Crystal	Case	Method	Remark	Direct multiphonon electron capture cross-section at 300 K, charge state 0 [cm²]	Direct multiphonon electron capture cross-section at 150 K, charge state 0 [cm²]	Direct multiphonon electron capture cross-section at 450 K, charge state 0 [cm²]	Electron capture coefficient Cn at 300 K by direct multiphonon capture, initial charge state 0 [cm³/s]	Ea of the electron capture cross section around 300 K, defect initially in charge state 0 [eV]
baddeleyite-type HfO₂	Be_Hf defect, net magnetization 0 μB (q = 0), 1 μB (q = -1), metastable geometry for q = -1	HSE06 + one-dimensional multiphonon theory	it has rearranged away from the named sites; the same atoms are lower as another defect; one charge is never the lowest (negative U); the carrier changes its orbital on the way; one vibration describes it poorly; from an extrapolated curve; such values missed their lab check badly, and real capture can be far faster	3.7e-17	5.1e-17	3.1e-17	3.4e-10	-0.01